orthorhombic AgZrF5 (Immm) was studied in r2SCAN, where its distance to the next valence band equals 0.27 eV.
Within r2SCAN, triclinic Y2GeO4(CO3) (P-1) is found to have a distance to the next valence band of 0.19 eV.
Within r2SCAN, Bi4V2O11 (P1) is found to have a distance to the next valence band of 0.14 eV.
triclinic Ba3Al3N5 (P-1) was studied in r2SCAN, where its distance to the next valence band equals 0.06 eV.